Calculated properties

crystal, space group, system, functional, remark, result
ScAlP2 (scandium aluminum phosphide), "P3m1, trigonal", -, r2SCAN+rVV10, -, volume 19.6 Å³ per atom
intermetallic SrTiCu, "Imma, orthorhombic", -, r2SCAN meta-GGA, -, largest atomic moment 0.95 μB; magnetisation 0.00 T; size of the spin polarisation at Fermi level 0.00 %; lead of parallel spins over the best other order -61 meV per magnetic atom
intermetallic Mn2Ga3, "P4/mmm, tetragonal", -, r2SCAN meta-GGA, -, formation energy -0.19 eV per atom
YAlB4 (yttrium aluminum boride), "Pbam, orthorhombic", (041) facet, r2SCAN meta-GGA, -, work function 3.91 eV
intermetallic MnFe2Pd, "P4/nmm, tetragonal", -, r2SCAN meta-GGA, -, largest atomic moment 4.15 μB; magnetisation 1.28 T; size of the spin polarisation at Fermi level 52 %; lead of parallel spins over the best other order -51 meV per magnetic atom
Sn2RuSe6 (tin ruthenium selenide), "I4/mmm, tetragonal", -, r2SCAN+rVV10, -, density 6.48 g/cm³; energy above competing phases 308 meV/atom; cohesive energy 3.49 eV/atom; states at Fermi level 0.38 per eV per atom
Be1 N1 O1 Sc1 (010) surface, "Pca21, orthorhombic", -, r2SCAN meta-GGA, -, surface energy 1.14 J/m²
Cu2ZnMn(AsO4)2, C2/m, start: HSE06, spin-polarised G₀W₀@HSE06 (with r2SCAN+U's spin-orbit coupling added), -, band gap by G0W0 from HSE06 with spin-orbit coupling 2.08 eV; splitting of the conduction edge between the spins by G0W0 from HSE06 with spin-orbit coupling 0.00 eV; margin from the conduction edge up to the lowest empty d level by G0W0 from HSE06 with spin-orbit coupling 3.66 eV
B3 Li1 N2 O2, "P-4m2, tetragonal", -, r2SCAN meta-GGA, -, net magnetic moment 0.00 μB per atom
NdCuO3 (neodymium copper oxide), "R-3c, rhombohedral", -, HSE06 hybrid DFT, 4f levels left out, calculated band gap 1.93 eV
AgPbSnSbTe4, Pmmm, (001) surface, r2SCAN meta-GGA, -, surface energy 0.21 J/m²
Ca4 P2 Te1, "I-42d, tetragonal", -, r2SCAN+rVV10, -, net magnetic moment 0.00 μB per atom
As4Te4, P21/c, (011) surface, r2SCAN+rVV10, -, surface energy 0.19 J/m²
LiScTe2, R-3m, -, r2SCAN meta-GGA, the crystal is unstable, energy to give off solid Te 1.91 eV per Te atom
chalcopyrite lithium indium telluride, -, "light: lamp, lifetime: 1, gap: HSE06, bands: semilocal", "a photovoltaic cell's simulation (drift-diffusion, with HSE06's gap and AMSET on r2SCAN's bands)", -, cell efficiency under the lamp 16.2 %; open-circuit voltage under the lamp 1.09 V; short-circuit current per watt under the lamp 185 mA/W; fill factor under the lamp 81 %
CuNi2CrO6 (copper nickel chromium oxide), "P-1, triclinic", -, r2SCAN+U, -, density 5.17 g/cm³
Hf1 N4 O4 Sc7, "P4/mmm, tetragonal", -, DFT (PBEsol), -, bulk modulus 216 GPa
intermetallic Ni2Cu3Bi3, "P-3, trigonal", -, r2SCAN+rVV10, -, formation energy 0.05 eV per atom
Bi2IrSe5, P-1, -, r2SCAN+rVV10, -, density 7.85 g/cm³; energy above competing phases 52 meV/atom; cohesive energy 3.65 eV/atom
intermetallic Nb3Cr2In, "P42/mmc, tetragonal", NSP calculation, r2SCAN meta-GGA, -, formation energy 0.29 eV per atom
intermetallic Gd3Ni2Pb, "Cmcm, orthorhombic", -, r2SCAN meta-GGA, -, formation energy -0.42 eV per atom
Ag1 Sb1 Se1, "P21/c, monoclinic", -, r2SCAN meta-GGA, -, density 6.70 g/cm³; energy above competing phases 62 meV/atom; cohesive energy 2.75 eV/atom; states at Fermi level 0.03 per eV per atom
La12Cu5AlSi3Se9S19, P1, -, rev-vdW-DF2, -, calculated band gap 1.70 eV
Ra5Pb2Te4, R-3m, -, optB86b-vdW, -, density 6.99 g/cm³; energy above competing phases 8 meV/atom; states at Fermi level 0.08 per eV per atom